| Compound | Symmetry | System | Theory | Remark | Result |
|---|---|---|---|---|---|
| As2 O2 Sr2 Te3 | C2/m, monoclinic | - | DFT-r2SCAN | - | wavenumber of the lowest-lying optical phonon at the Brillouin zone centre (negative if imaginary) -62.23 1/cm |
| La1 Mg1 Ni2 Zn2 | P-3m1, trigonal | - | SevenNet-0 (machine-learned potential) | - | B<sub>0</sub> 74 GPa |
| S1 Se3 Sn1 Ta1 | P3m1, trigonal | - | r2SCAN+SOC | doubtful: it includes the strain energy of another functional's geometry | formation energy per atom -0.53 eV atom⁻¹ |
| Ag1 Hf1 Pd2 | P4/mmm, tetragonal | - | TM | - | DOS within ~0.2 eV of E<sub>F</sub> 0.807 states/eV per atom; average electron speed at the Fermi level 3.650 10⁵ m/s |
| Cu1 Rh2 Si2 | P4/mbm, tetragonal | - | HISS | - | DOS within ~0.2 eV of E<sub>F</sub> 0.148 states/eV per atom |
| ZrTaV4 | F-43m | - | DFT-r2SCAN | - | DOS within ~0.2 eV of E<sub>F</sub> 1.832 states/eV per atom; isotropically averaged Drude plasma energy 3.547 eV; ⟨ρλ⟩ (orientational average) 7.876 10⁻¹⁶ Ω m² |
| Ag1 La1 O3 | R-3c, rhombohedral | at the lattice parameters of LaCuO<sub>3</sub> | DFT-PBEsol | - | wavenumber of the lowest-lying optical phonon at the Brillouin zone centre (negative if imaginary) -105.7 1/cm |
| Al1 B2 P4 Sb1 | Pm, monoclinic | - | PET-OMat-S (machine-learned potential) | - | volume per atom 16.9 A^3/atom |